Calculated properties

With HSE06 on r2SCAN geometries, we obtain for an In atom (neighbours O at 2.06, 2.10, 2.13 and 2.19 Å; nearest metal Ga at 2.78 Å; 1.98 Å from the defect) at an O vacancy (charge +1; the missing O was bonded to 1 In, 1 Ga and 2 Zn; nearest metals Ga at 1.8 Å, In at 2.0 Å, Zn at 2.6 Å, Zn at 2.8 Å and Zn at 2.9 Å) in amorphous mixed oxide of indium, gallium and zinc in the atomic proportions 3:1:2 (remark: not checked against measurements; a learned potential made the glass; the structure isn't a minimum in HSE06; this method's Ga and In couplings were 30 to 70% too small in two measured radicals; the isotropic part lacks core polarization; this form is never the stable one in HSE06) an isotropic hyperfine interaction with the indium-115 nucleus of 906 MHz, a principal hyperfine parameter A<sub>ii</sub> of ¹¹⁵In (smallest in magnitude) of 834 MHz, a principal hyperfine parameter A<sub>ii</sub> of ¹¹⁵In (second largest in magnitude) of 847 MHz and a ¹¹⁵In hyperfine coupling tensor principal component (largest in magnitude) of 1036 MHz.
With HSE06 on r2SCAN geometries, we obtain for an In atom (neighbours O at 2.07, 2.09, 2.14, 2.15 and 2.46 Å; nearest metal In at 3.27 Å; 4.1 Å from the defect) at an O vacancy holding one H (charge 0; as H on metal; the missing O was bonded to 2 Ga and 1 Zn; nearest metals Zn at 2.1 Å, In at 2.1 Å, In at 2.5 Å, Ga at 3.2 Å and Ga at 3.6 Å) in amorphous mixed oxide of indium, gallium and zinc in the atomic proportions 2:3:1 (remark: not checked against measurements; a learned potential made the glass; this method's Ga and In couplings were 30 to 70% too small in two measured radicals; the isotropic part lacks core polarization; this form is never the stable one in HSE06) an isotropic hyperfine interaction with the indium-115 nucleus of 84.1 MHz, a principal hyperfine parameter A<sub>ii</sub> of ¹¹⁵In (smallest in magnitude) of 83.4 MHz, a principal hyperfine parameter A<sub>ii</sub> of ¹¹⁵In (second largest in magnitude) of 83.5 MHz and a ¹¹⁵In hyperfine coupling tensor principal component (largest in magnitude) of 85.2 MHz.
With r²SCAN, we obtain for an In atom (neighbours O at 2.00, 2.07, 2.12, 2.15, 2.34 and 2.45 Å; nearest metal In at 2.96 Å; 5.21 Å from the defect) at an O vacancy (charge +1; the missing O was bonded to 2 In and 1 Ga; nearest metals Ga at 1.8 Å, In at 2.2 Å, In at 2.6 Å, In at 3.2 Å and In at 3.4 Å) in amorphous In-Ga oxide (In:Ga = 2:1) (remark: not checked against measurements; a learned potential made the glass; it may ionize in a larger cell; this method's Ga and In couplings were 30 to 70% too small in two measured radicals; the isotropic part lacks core polarization; this form is never the stable one in HSE06) an isotropic hyperfine interaction with the indium-115 nucleus of 113 MHz, a principal hyperfine parameter A<sub>ii</sub> of ¹¹⁵In (smallest in magnitude) of 110 MHz, a principal hyperfine parameter A<sub>ii</sub> of ¹¹⁵In (second largest in magnitude) of 111 MHz and a ¹¹⁵In hyperfine coupling tensor principal component (largest in magnitude) of 119 MHz.
With r²SCAN, we obtain for an In atom (neighbours O at 2.06, 2.10, 2.13, 2.16 and 2.33 Å; nearest metal Zn at 2.98 Å; 4.39 Å from the defect) at an O vacancy holding one H (charge 0; as H on metal; the missing O was bonded to 1 In, 1 Ga and 1 Zn; nearest metals Ga at 1.7 Å, Zn at 1.9 Å, Zn at 2.9 Å, In at 3.1 Å and In at 3.6 Å) in underdense amorphous InGaZnO<sub>4</sub> of density 5.24 g/cm³ (remark: not checked against measurements; a learned potential made the glass; it may ionize in a larger cell; this method's Ga and In couplings were 30 to 70% too small in two measured radicals; the isotropic part lacks core polarization) an isotropic hyperfine interaction with the indium-115 nucleus of 359 MHz, a principal hyperfine parameter A<sub>ii</sub> of ¹¹⁵In (smallest in magnitude) of 355 MHz, a principal hyperfine parameter A<sub>ii</sub> of ¹¹⁵In (second largest in magnitude) of 356 MHz and a ¹¹⁵In hyperfine coupling tensor principal component (largest in magnitude) of 367 MHz.